Within r2SCAN+rVV10, CuBe2Cl6 (space group C2/c) is found to have an energy above hull of 48 meV/atom, a cohesive energy of 3.56 eV/atom and a density of 2.50 g/cm³.